Simulation summary

Crystal; Symmetry; System; Method; Remark; Result
an O vacancy holding one H in amorphous In-Mg oxide (In:Mg = 5:1); -; Fermi level at the conduction band minimum, against ½O2 and ½H2; HSE06 (relaxed in HSE06); "a learned potential made the glass; not checked against measurements"; standard deviation of the defect formation energy across sites (q = +1) 0.34 eV
amorphous Ga2O3; -; "O atom (bonded to 3 Ga; 3.13 Å from the defect) at interstitial H (charge -1; as a hydroxyl; nearest metals Ga at 2.4 Å, Ga at 2.5 Å, Ga at 2.7 Å, Ga at 2.9 Å and Ga at 3.2 Å)"; DFT (r2SCAN); "such values missed their lab check; a learned potential made the glass; metals trap two of the electrons; includes a lasting rearrangement of the glass"; "¹⁷O quadrupole coupling C_Q (eQV_zz/h) 6.77 MHz; EFG tensor asymmetry 0.21"
the reaction Mo((CH3)3CN)2Cl2* → Mo((CH3)3CN)2Cl* + Cl* on Mo(110) precovered with 9.1 NH per nm²; -; 1.75 nm² cell; RPBE//rev-vdW-DF2; "the layer has a lower arrangement that the search missed; the barrier may be far too high, as the path may not begin at the reactant's lowest pose; no saddle was found on the path; the clean surface's value is doubtful"; difference in the proposed energy profile's maximum, precovered minus clean surface, with the gas phase as energy zero 2.56 eV
N_Si with additional H near the SiO2/Si(001) interface of model 2; -; 0.8 Å into the amorphous SiO2 from interface 1; DFT (r2SCAN); "one site in one model; one charge is only metastable; includes a wider rearrangement of the stack; the same calculation in HSE06 missed its lab check"; trap energy E_T − E_V for the -1/-2 transition, referenced to the Si valence band 0.92 eV
Hf(cyclo[CCHCHCHCH])(NH)Cl adsorbed on Hf/N-terminated HfN(100); -; -; rev-vdW-DF2; -; "largest C-C bond length inside the adsorbate 1.46 Å; length of the Hf–Cl bond in the adsorbed state 2.51 Å; length of the Hf–N bond in the adsorbed state 1.99 Å"
a-In-Ga-O (cation ratio In:Ga = 2:1); -; O atom (neighbours Ga at 1.84 Å (which has 4 O), In at 2.14 Å (5 O), In at 2.15 Å (6 O)), defect-free, quenched sample 6; LAK ΔSCF on r2SCAN geometries; "not checked against measurements; a learned potential made the glass"; O 1s core-level shift (CLS) from the mean O binding energy in the pristine film -0.05 eV
Nb4N3; I4/mmm; Mn impurity, rich limits set by the pure elements or spontaneous vacancies, ignoring other compounds; PBEsol on r2SCAN geometries; "not checked against measurements; this route is in doubt"; "equilibrium interstitial diffusion activation energy Q in the Nb-rich limit, measured from its lowest-energy site 4.44 eV; equilibrium interstitial diffusion activation energy Q in the N-rich limit, measured from its lowest-energy site 6.48 eV"
W(110) (clean surface); -; "surface W atom (bonded to 10 W, and to Zn of the adsorbate; level with the adsorbate-free surface's top heavy atom; one of 4 alike) beside the adsorbed product of the step ZnEt* → Zn* + Et* (earlier: ZnEt2 dissociates at its bond to Et), coverage 0.88 per nm²"; r2SCAN on r2SCAN+rVV10 geometries; the product may have lower forms; "ground-state q_Bader(W) -0.08 e; final-state Bader charge of W, including the core-hole charge -0.69 e; difference between the highest and lowest initial-state W 4f7/2 shifts of like atoms 0.25 eV"
reaction Al(Me-amd)Cl2* → AlCl2* + Me-amd* on Al/Cu-terminated θ-CuAl2(101); -; Me-amd: N,N'-dimethylacetamidinate; r2SCAN+rVV10//rev-vdW-DF2; "the same calculation in rev-vdW-DF2 missed its lab check; the top lies below the separated reactants or products"; "energy barrier for the surface reaction from the adsorbed initial state 0.31 eV; transition-state energy relative to the gas-phase reactant -1.49 eV"
reaction Ru(EtCp)(dmpd)* + H* → Ru(dmpd)* + EtCpH* on Ru(10-11); -; EtCpH: 1-ethylcyclopentadiene, dmpd: 2,4-dimethylpentadienyl; harmonic transition-state theory on RPBE//rev-vdW-DF2; "the path may rise further; only an estimate, as no saddle converged"; "log10 of the forward rate coefficient in s⁻¹ per surface site at 200 °C, for unit coverages of the reactants -3.0; log10 of the forward rate coefficient in s⁻¹ per surface site at 300 °C, for unit coverages of the reactants 0.0; log10 of the forward rate coefficient in s⁻¹ per surface site at 400 °C, for unit coverages of the reactants 2.1; log10 of the backward rate constant in site⁻¹ s⁻¹ at 300 °C and unit coverages -15.0"
rocksalt MgO; -; Ga atom occupying a Mg lattice site paired with a Sc atom occupying a Mg lattice site (Ga_Mg–Sc_Mg), charge -1, spin 1/2, about C2v symmetry, nucleus: O with 5 Mg at 2.04 to 2.15 Å and 1 Ga at 2.19 Å, 4.54 Å from the atom with the most spin, mean of 2 alike; r2SCAN on HSE06 geometries; in a test radical the isotropic part was over 25% off the all-electron value; "isotropic hyperfine parameter a for ¹⁷O 12.5 MHz; A_dip(¹⁷O) (A∥ = A_iso + 2A_dip) 1.21 MHz"
Ta(110) bearing 0.8 terrace F per nm²; -; etch step *TaF3 + *F → TaF4(g) (the Ta is an adatom, and takes F from the terrace), 1.23 nm² cell; r2SCAN+rVV10; "its electronic state is in doubt; the open-shell product is less sure"; zero-point correction to the reaction energy to the separated products -0.03 eV